reaction ZrCpCl* → Zr(Cp)* + Cl* on Si-terminated ZrSi2(021) (axes c < a < b) by r2SCAN+rVV10//rev-vdW-DF2 (remark: this method puts whole depositions too far uphill) → energy of reaction with all species adsorbed separately -0.20 eV